Task: estimate the rev-vdW-DF2 result for trigonal Ge<sub>2</sub>Sb<sub>2</sub>Te<sub>5</sub>.
Answer: calculated gap between filled and empty levels 0.089 eV

Q: What does SCAN give for Ge3C2 (Cm)?
A: The density of states within about 0.4 eV of the Fermi level is 0.193 states/eV per atom.

Q: What does PBEsol give for Mg5In (P-62m) (remark: doubtful)?
A: The density of states within about 0.4 eV of the Fermi level is 0.382 states/eV per atom.

In the lab, SiO2 (amorphous) shows a mean surface energy of 0.259 J/m² (296 K, surface enthalpy, dried precipitated silica gel, heat of solution calorimetry).
Q: What does non-SCC DFTB (tight binding) give for the alpha-cristobalite SiO<sub>2</sub> (100) surface (t<sub>film</sub> = 5.1 Å)?
A: The surface energy is 0.88 J/m².

Q: What does PBE give for the Ag<sub>2</sub>CeAs<sub>2</sub> (11-20) surface (No. 164) (t<sub>film</sub> = 4.4 Å)?
A: The mean distance to the nearest neighbour is 2.668 Å, the distance between the film's outermost nuclei is 2.334 Å and the shortest distance between two atoms is 2.623 Å.

Q: What does PBEsol give for the Ba<sub>2</sub>LaNbO<sub>6</sub> (010) surface (No. 12) (t<sub>film</sub> = 9.2 Å) (remark: doubtful: it includes the strain energy of another functional's geometry)?
A: The surface energy is 1.20 J/m².

Task: estimate the rVV10 result for VNbS<sub>4</sub> (No. 187).
Answer: lattice constant a 3.298 Å and lattice constant c 12.13 Å

Task: estimate the PBE result for the BaCuSbF (100) surface (No. 129) (t<sub>film</sub> = 4.5 Å).
Answer: surface energy 0.37 J/m²

Q: What does r²SCAN give for the (010) surface of TiPtNiAl3 (Amm2) (3.9 Å film)?
A: The work function is 4.28 eV.

Q: What does PBEsol give for ordered MgSn<sub>0.5</sub>Si<sub>0.5</sub>N<sub>2</sub> (No. 7)?
A: The mean distance from Sn to its 4 nearest neighbours is 2.042 Å.

Task: estimate the LDA result for ScSnGeSbSe<sub>3</sub>S<sub>2</sub> (No. 156) (remark: doubtful: it includes the strain energy of another functional's geometry).
Answer: formation energy -0.65 eV per atom

Q: What does rSCAN give for the BaGe<sub>5</sub> (110) surface (No. 74) (t<sub>film</sub> = 8.4 Å) (remark: doubtful: it includes the strain energy of another functional's geometry)?
A: The surface energy is 0.58 J/m².

Q: What does PBE+D3(BJ) give for a neutral Sn interstitial in TaSn3Se8 (P2/m) (24-atom cell, from the pure elements)?
A: The formation energy is 0.41 eV.

Task: estimate the PBE result for PtPd2 (P-3m1) (remark: doubtful).
Answer: density of states within about 0.4 eV of the Fermi level 1.539 states/eV per atom

Task: estimate the LDA result for PbHgLa2Si2 (Imm2, #44).
Answer: density of states within about 0.2 eV of the Fermi level 0.355 states/eV per atom

Task: estimate the PBE result for the CoCu<sub>2</sub> (001) surface (No. 139) (t<sub>film</sub> = 22.5 Å).
Answer: surface energy 1.49 J/m²

Task: estimate the r2SCAN+rVV10 result for ordered Mo<sub>0.5</sub>W<sub>0.5</sub>S<sub>0.5</sub>Se<sub>1.5</sub> (No. 156).
Answer: calculated widest gap near the Fermi level 0.805 eV and calculated gap between filled and empty levels 0.805 eV

Task: estimate the PBEsol result for GaVC2 (P63mc).
Answer: elastic Debye temperature 491.0 K

Q: What does PBE give for TiRuO<sub>4</sub> (No. 65)?
A: The net magnetic moment is 0.23 μB per atom.

Q: What does LDA give for a neutral Se vacancy (4-fold site) in BaFe2Se3 (Cmcm) (24-atom cell) (remark: doubtful)?
A: The density of states within about 0.4 eV of the Fermi level is 0.762 states/eV per atom, the spin polarisation near the Fermi level is -2.97 %, the net spin moment of the cell is 5.421 μB and the largest spin moment on one atom is 1.963 μB.

Task: estimate the PBEsol result for Sn substituting for Ga in Mo2GaC MAX phase (P63/mmc) (under +1.2% of biaxial strain in the (0001) plane (on the ordered crystal's own axes), 25% Sn).
Answer: density of states within about 0.4 eV of the Fermi level 0.599 states/eV per atom

Task: estimate the WC result for the SnSi<sub>5</sub> (010) surface (No. 44) (H-terminated 11.9 Å slab).
Answer: electron affinity 3.61 eV

Experiment gives PtO2 (phase not stated) a formation enthalpy of -133.98 kJ/mol (298 K).
Q: What does PBE+D3(BJ) give for α-PtO<sub>2</sub> (No. 164)?
A: The formation energy is -0.43 eV per atom.

Measurements on the (110) surface of GaP (F-43m) find a surface energy of 1.9 J/m² (zinc-blende, (110) face).
Task: estimate the rSCAN result for the (110) surface of zinc-blende GaP (F-43m) (9.6 Å film) (remark: doubtful: it includes the strain energy of another functional's geometry).
Answer: surface energy 0.91 J/m²

Task: estimate the PBE result for InAlS3 (R3c).
Answer: lattice constant a 6.366 Å, lattice constant c 17.02 Å, density 3.969 g/cm³, mean distance to the nearest neighbour 2.445 Å and shortest distance between two atoms 2.417 Å

Q: What does PET-OMAD-S (machine-learned potential) give for Ca<sub>4</sub>SiBr<sub>4</sub> (No. 215)?
A: The formation energy is -1.35 eV per atom.

Q: What does MACE-MPA-0 (machine-learned potential) give for Cd<sub>3</sub>Pr (No. 225) (remark: not the ground state)?
A: The volume is 24.6 Å³ per atom.

Task: estimate the PET-MAD-S 1.6 (machine-learned potential) result for PdAu (Pm-3m).
Answer: volume 16.5 Å³ per atom

Q: What does PBEsol give for the HfTi<sub>2</sub>V<sub>2</sub>N<sub>5</sub> (001) surface (No. 71) (t<sub>film</sub> = 15.0 Å)?
A: The surface energy is 2.83 J/m².

Q: What does HSE06@PBE give for ordered Cd<sub>0.75</sub>Zn<sub>0.25</sub>Te<sub>0.5</sub>S<sub>0.5</sub> (No. 35)?
A: The calculated band gap is 1.34 eV.

Task: estimate the rev-vdW-DF2 result for a Br substitutional on S (Br<sub>S</sub>) in galena (PbS) (No. 225) (1/16 substitution) (remark: doubtful).
Answer: substitution energy 0.16 eV

Task: estimate the PBE result for CoWP (No. 62).
Answer: volume 12.2 Å³ per atom